Simulation summary

Compound, Space group, Theory, Result
strontium copper nitride Sr2CuN, Cmcm, r2SCAN, imaginary part of the interband dielectric function at 0.5 eV 2.2; imaginary part of the interband dielectric function at 0.75 eV 2.1; imaginary part of the interband dielectric function at 1 eV 10; imaginary part of the interband dielectric function at 1.25 eV 17; imaginary part of the interband dielectric function at 1.5 eV 14; imaginary part of the interband dielectric function at 2 eV 11
yttrium nickel silicide Y3Ni4Si4, Immm, r2SCAN, imaginary part of the interband dielectric function at 3 eV 14; imaginary part of the interband dielectric function at 5 eV 9.5
Pt7Cu2 intermetallic, P-31m, r2SCAN, imaginary part of the interband dielectric function at 0.5 eV 165; imaginary part of the interband dielectric function at 0.75 eV 69; imaginary part of the interband dielectric function at 1 eV 45; imaginary part of the interband dielectric function at 1.25 eV 34; imaginary part of the interband dielectric function at 1.5 eV 28; imaginary part of the interband dielectric function at 2 eV 20
La6NiGe2, P-62m, r2SCAN, imaginary part of the interband dielectric function at 3 eV 13; imaginary part of the interband dielectric function at 5 eV 5.8
ZrNiZnAl intermetallic, F-43m, r2SCAN, imaginary part of the interband dielectric function at 3 eV 19; imaginary part of the interband dielectric function at 5 eV 11
rubidium plutonium tantalum oxide Rb2PuTa2O7, I4/mmm, r2SCAN+U, imaginary part of the interband dielectric function at 0.5 eV 3.1; imaginary part of the interband dielectric function at 0.75 eV 3.1; imaginary part of the interband dielectric function at 1 eV 1.4; imaginary part of the interband dielectric function at 1.25 eV 0.93; imaginary part of the interband dielectric function at 1.5 eV 0.48; imaginary part of the interband dielectric function at 2 eV 0.37
Ca2Zn4Al3 intermetallic, Cmce, r2SCAN, imaginary part of the interband dielectric function at 0.5 eV 125; imaginary part of the interband dielectric function at 0.75 eV 79; imaginary part of the interband dielectric function at 1 eV 56; imaginary part of the interband dielectric function at 1.25 eV 44; imaginary part of the interband dielectric function at 1.5 eV 30; imaginary part of the interband dielectric function at 2 eV 20
lanthanum yttrium telluride LaYTe6, Amm2, r2SCAN+rVV10, imaginary part of the interband dielectric function at 0.5 eV 34; imaginary part of the interband dielectric function at 0.75 eV 30; imaginary part of the interband dielectric function at 1 eV 11; imaginary part of the interband dielectric function at 1.25 eV 5.5; imaginary part of the interband dielectric function at 1.5 eV 3.5; imaginary part of the interband dielectric function at 2 eV 2.4
Nb2Ru3Pd3 intermetallic, Pmmm, r2SCAN, imaginary part of the interband dielectric function at 0.5 eV 67; imaginary part of the interband dielectric function at 0.75 eV 46; imaginary part of the interband dielectric function at 1 eV 41; imaginary part of the interband dielectric function at 1.25 eV 41; imaginary part of the interband dielectric function at 1.5 eV 53; imaginary part of the interband dielectric function at 2 eV 42
Rh2IrO6, Pnnm, r2SCAN, imaginary part of the interband dielectric function at 0.5 eV 20; imaginary part of the interband dielectric function at 0.75 eV 19; imaginary part of the interband dielectric function at 1 eV 16; imaginary part of the interband dielectric function at 1.25 eV 11; imaginary part of the interband dielectric function at 1.5 eV 9.4; imaginary part of the interband dielectric function at 2 eV 5.7
yttrium scandium tin carbide YSc2SnC, P4/mmm, r2SCAN, imaginary part of the interband dielectric function at 3 eV 17; imaginary part of the interband dielectric function at 5 eV 6.9
Zr6CoNi, Amm2, r2SCAN, imaginary part of the interband dielectric function at 3 eV 16; imaginary part of the interband dielectric function at 5 eV 9.2
Ca2Pd3Au3, Pmmm, r2SCAN, imaginary part of the interband dielectric function at 3 eV 11; imaginary part of the interband dielectric function at 5 eV 4.9
CCo2LaSn2Y, Cm, r2SCAN, imaginary part of the interband dielectric function at 3 eV 11; imaginary part of the interband dielectric function at 5 eV 10
cobalt gold germanide CoAuGe2, R-3m, r2SCAN, imaginary part of the interband dielectric function at 3 eV 21; imaginary part of the interband dielectric function at 5 eV 11
Mg3Pd, P63cm, r2SCAN, imaginary part of the interband dielectric function at 0.5 eV 95; imaginary part of the interband dielectric function at 0.75 eV 50; imaginary part of the interband dielectric function at 1 eV 26; imaginary part of the interband dielectric function at 1.25 eV 13; imaginary part of the interband dielectric function at 1.5 eV 7.9; imaginary part of the interband dielectric function at 2 eV 11